DFT results

optPBE-vdW gives Au$_{2}$Ga$_{2}$SSe$_{3}$ [C2, #5] (remark: doubtful: this method may have relaxed the cell to another structure than the given one) a hole mass (harmonic mean over directions) of 0.576 m_e.

GGA-PBEsol predicts that MgPSe2Br [C2/m] has a hole mass (harmonic mean over directions) of 0.742 m_e, a shear modulus (Hill average) of 18.21 GPa, a Young's modulus (Hill average) of 44.54 GPa, a Poisson's ratio (Hill average) of 0.223 and a longitudinal speed of sound in a polycrystal of 3.513 km/s.

mTASK gives CsRbAlInO$_{4}$ [P2/m, #10] (remark: doubtful) a hole mass (harmonic mean over directions) of 1.122 m_e.

GGA-PBEsol predicts that NaAlTe$_{2}$ [P$\bar{4}$m2, #115] has a hole mass (harmonic mean over directions) of 0.818 m_e, an elastic constant C11 of 56.76 GPa, an elastic constant C12 of 8.02 GPa, an elastic constant C13 of 19.80 GPa and an elastic constant C33 of 48.05 GPa.

r²SCAN gives Li$_{2}$ZrSe$_{3}$ [C2/m, #12] a hole mass (harmonic mean over directions) of 0.434 m_e and a highest zone-centre vibration of the computed cell of 300.9 cm⁻¹.

TASK gives Ga$_{2}$AlBN$_{4}$ [P$\bar{4}$2m, #111] a hole mass (harmonic mean over directions) of 0.631 m_e.

LDA gives Zn2GaBiO6 [R3] (remark: doubtful) a hole mass (harmonic mean over directions) of 2.317 m_e.

HISS predicts that K$_{2}$LiBi [Cmcm, #63] has a hole mass (harmonic mean over directions) of 1.302 m_e, a shear modulus (Hill average) of 8.34 GPa, a Young's modulus (Hill average) of 20.86 GPa, a highest zone-centre vibration of the computed cell of 430.5 cm⁻¹, a Poisson's ratio (Hill average) of 0.250 and a longitudinal speed of sound in a polycrystal of 2.777 km/s.

HLE17 gives half-Heusler TiRhSb a hole mass (harmonic mean over directions) of 0.804 m_e.

r²SCAN gives CsCoO$_{2}$ [P4/nmm, #129] (remark: not the ground state; doubtful) a hole mass (harmonic mean over directions) of 1.668 m_e.

GGA-PBEsol predicts that Ca2MgPAs [Cmc21] has a hole mass (harmonic mean over directions) of 1.673 m_e, a shear modulus (Hill average) of 31.92 GPa, a Young's modulus (Hill average) of 78.91 GPa, a Poisson's ratio (Hill average) of 0.236 and a longitudinal speed of sound in a polycrystal of 5.619 km/s.

r²SCAN predicts that RbY$_{2}$TlSe$_{4}$ [P$\bar{6}$m2, #187] has a hole mass (harmonic mean over directions) of 0.750 m_e.

TASK gives Rb2NaInI4 [P2/m] (remark: doubtful) a hole mass (harmonic mean over directions) of 1.356 m_e.

r²SCAN predicts that Ca$_{3}$MgSe$_{4}$ [Pm$\bar{3}$m, #221] has a hole mass (harmonic mean over directions) of 0.394 m_e, a highest zone-centre vibration of the computed cell of 219.6 cm⁻¹ and an energy of mixing from MgSe and CaSe in the Fm-3m structure of 47.79 meV/atom.

LDA predicts that ScCd3AlO6 [R3m] has a hole mass (harmonic mean over directions) of 3.567 m_e.

GGA-PBEsol predicts that SrBi$_{2}$ZrO$_{6}$ [R$\bar{3}$, #148] (remark: doubtful) has a hole mass (harmonic mean over directions) of 1.163 m_e.